Computed values

When substitutional Ta on the Ge site (Ta$_{\mathrm{Ge}}$) in rutile germanium(IV) oxide (ground-state structure at each charge state q) is calculated with HSE06 hybrid DFT (remark: not checked against measurements), the lowest eigenvalue of the elastic dipole tensor in charge state +1, with the Fermi level at the VBM (positive for lattice expansion) is 9.9 eV, the middle eigenvalue of the elastic dipole tensor, charge state +1, E$_F$ at the valence band maximum (positive for lattice expansion) is 11.5 eV and the maximum principal elastic dipole, charge +1, E$_F$ − E$_{VBM}$ = 0 (positive for expansion) is 15.4 eV. When GaN(0001) with OH on three of every four top Ga atoms and H$_2$O on the fourth, with adsorbed B$_2$H$_6$ (coverage 0.95 per nm², reacted: split into B2OH6 (with OH from the surface, unbound) and H (on Ga), 1 B-H bond opened) is calculated with r2SCAN+rVV10 (remark: not checked against measurements; the slab has an unscreened polarization field; the surface is metastable, as it has a lower form; other products may be lower), the adsorption energy with surface reaction, referenced to the gas-phase molecule (exothermic negative) is -0.83 eV. We ran RPBE//rev-vdW-DF2 on SiH$_3$Cl* dissociating to SiH$_2$Cl* + H* on Co/Si-terminated CoSi(100) at 3.2 Me-amd/nm² (1.56 nm² cell, Me-amd: N,N'-dimethylacetamidinate) (remark: not checked against measurements; the surface itself rearranges; the layer rearranges into a higher form than its reference, and a lower one may exist; it may split as it lands; the layer rearranges into a lower form than its reference; the layer has a lower arrangement that the search missed) and found that its ΔE$_{rxn}$ (species adsorbed separately) is -0.45 eV. We ran RPBE on an individual Pb atom on the (110) surface of Mo (remark: the same calculation in r2SCAN+rVV10 missed its lab check on metal adatoms) and found that its E$_b$ of the adatom relative to the free atom (negative = bound) is -3.487 eV. When an C atom in an interstitial position near the boundary between nitrided SiO$_2$ and 4H-SiC polar faces (2.2 Å into the amorphous SiO2 from interface 2, the C face, (000-1), of 4H-SiC against nitrided SiO2, bonded to 1 O + 1 Si at charge +2, bonded to 1 O + 2 Si at charge -2, Fermi level at the VBM of 4H-SiC, against graphite) is calculated with HISS (remark: one site in one model; includes a wider rearrangement of the stack; not checked against measurements), the formation energy (q = +1) is 3.72 eV and the formation energy (q = 0) is 4.36 eV. We ran r2SCAN meta-GGA on an O atom (bonded to 1 In and 2 Zn at 1.94 to 2.06 Å) in a-InGaZnO (In:Ga:Zn = 2:1:3) (undefected host, quenched structure no. 4) (remark: such values missed their lab check; a learned potential made the glass) and found that its ¹⁷O quadrupolar coupling constant C_Q is -3.48 MHz and its quadrupole asymmetry parameter η is 0.72. When diffusion of the interstitial C along the coincidence interface of RuAl(110) with O-terminated α-quartz SiO2(0001) (10:6 coincidence cell, rotation angle 0°, SiO$_2$ strained by 1.1% and -1%) is calculated with r2SCAN meta-GGA (remark: this method missed its lab check; an idealized interface; some host atoms leave their sites in the lowest form; the host has moments that may be an artifact; not relaxed in its magnetic state; the interface was relaxed in a higher electronic state), the segregation energy of the defect from the RuAl lattice interior (negative = trapped at the boundary) is -0.80 eV. When a Ga atom (bonded to 5 O; 2.57 Å from the defect) at interstitial H (charge +1; as a hydroxyl; nearest metals Ga at 2.4 Å, Ga at 2.6 Å, Ga at 2.8 Å, In at 3.1 Å and Zn at 3.1 Å) in a-InGaZnO (In:Ga:Zn = 2:1:1) is calculated with LAK on r2SCAN geometries (remark: such values missed their lab check; a learned potential made the glass), the ⁷¹Ga quadrupolar coupling constant C_Q is 9.0 MHz. We ran PBEsol on r2SCAN geometries on vacancy-assisted Cd migration in Nb$_4$N$_3$ (No. 139) (substitutional on the Nb site, paired with V_Nb) (remark: the same calculation in r2SCAN missed its lab check) and found that its E$_a$ for diffusion at constant c$_v$ is 3.26 eV. We ran HSE06 on r2SCAN geometries on an O atom (bonded to 3 In and 1 Zn at 2.05 to 2.27 Å) in amorphous In-Zn oxide (In:Zn = 2:1) (defect-free, quenched sample 4) (remark: such values missed their lab check; a learned potential made the glass) and found that its ¹⁷O quadrupolar coupling constant C_Q is 3.89 MHz. When the band of the antisymmetric N-C stretch of CH3 bonded to N (mixed with the rock of CH3 bonded to N; 3 modes per cell) at the reacting site after the step Hf-O-H* + Zr(NMe2)4 → Hf-O-Zr(NMe2)3* + HNMe2 (earlier: HfCl4 binds at O-H and loses Cl as HCl, then H2O replaces the grafted group's Cl with OH, releasing HCl (three times)) on α-cristobalite SiO$_2$(101) surface with 4.9 single silanol groups per nm² (cell area 1.6 nm²) is calculated with r2SCAN+rVV10 (remark: such values missed their lab check in r2SCAN+rVV10; the product may have lower forms), the mean harmonic wavenumber weighted by IR intensity is 1163 cm^-1. When the first intermediate in the aqueous oxidation of the Si-H bond of SiH(GeH3)(OH)-H (a cluster model of SiGe) by peracetic acid (3 further explicit waters, etchant at 1 mol/L, multistep oxidation; at this point: adduct) is calculated with B3LYP-D4/C-PCM, the Si-H bond distance (bond to the leaving group) is 1.490 angstrom. We ran HSE06 on r2SCAN geometries on Sb_Mg-doped MgZnO$_2$ (Pmc21) at 6.25% site fraction, 1.3×10²¹ Sb/cm³ (ordered alloy, periodic neutral dopants, undoped r2SCAN lattice, site symmetry m, no SOC) (remark: not checked against measurements) and found that its theoretical E$_C$ − E$_V$ of the undoped host is 3.844 eV. We ran HSE06 hybrid DFT on a Mg–vacancy defect pair (Mg$_{\mathrm{Al}}$–Va$_{\mathrm{N}}$) in aluminium nitride (AlN) (charge +1, spin 1/2, about Cs symmetry, nucleus: Al with 4 N at 1.86 to 1.92 Å, 2.97 Å from the atom with the most spin, mean of 2 alike) (remark: rough, as it's sensitive to the k-mesh; the isotropic part lacks core polarization) and found that its isotropic hyperfine parameter a for ²⁷Al is 9.06 MHz and its ²⁷Al anisotropic hyperfine constant b (A∥ = a + 2b) is 0.64 MHz. When cleavage fracture on a (111) plane decorated with B_Si substitutional defects in cobalt disilicide (CoSi$_2$) (No. 225) (CaF2-type structure, B areal density 2.05 nm⁻² or 1 per 4 in-plane primitive cells, neutral supercell, cut between layers spaced 1.53 Å, Si outermost on both faces) is calculated with r2SCAN meta-GGA, the ideal work of separation (rigid, fully separated) is 3.674 J/m2. We ran ωB97M-V without VV10//ωB97X-D3(BJ) on gaseous LaCp2(SH) (name: bis(cyclopentadienyl)(sulfanyl)lanthanum) (remark: not checked against measurements) and found that its electronic contribution to the mean static polarizability is 25.6 Å^3.